Calculated properties

FeBa2SbS5(010) surface [Pnma], top layer Ba, then S by r²SCAN+rVV10 -> outer atoms move out from slab middle (Ba) -0.36 Å
mercury tin selenide (HgSnSe) [Cmme], (111) surface plane, top layer half a layer of Hg, then Sn by r²SCAN+rVV10 -> outer atoms move out from slab middle (Hg) 0.00 Å
Tb3WO9B(10-10) surface [P6_3], top layer O, then O and O by r2SCAN -> outer atoms move out from slab middle (O) 0.38 Å
Ba2Cu2FeF12 [P-1], (010) surface, ending in half a plane of F over half a plane of F, half a plane of Fe, half a plane of F, half a plane of F and F by r2SCAN -> outer atoms move out from slab middle (F) -0.24 Å
Sc4RuCu2Ga intermetallic [R-3m], (11-20) surface plane, top layer Sc4RuCu2Ga, then Sc4RuCu2Ga by r2SCAN -> outer atoms move out from slab middle (Cu) -0.24 Å, outer atoms move out from slab middle (Ru) -0.26 Å, outer atoms move out from slab middle (Ga) 0.04 Å
orthorhombic cordierite Al4Mg2Si5O18(110) surface, top layer half a layer of Al2Si2, then 4 O by r2SCAN -> outer atoms move out from slab middle (Al) -0.54 Å, outer atoms move out from slab middle (Si) -0.89 Å
manganese aluminum silicide (MnAl2Si) [P6_3/mmc], (10-11) surface plane, top layer Al, then AlSi by r2SCAN -> outer atoms move out from slab middle (Al) -0.05 Å
copper mercury gallium selenide (CuHg2GaSe4) [I-42m], (101) surface plane, top layer half a layer of Cu, then Se by r²SCAN+rVV10 -> outer atoms move out from slab middle (Cu) -1.14 Å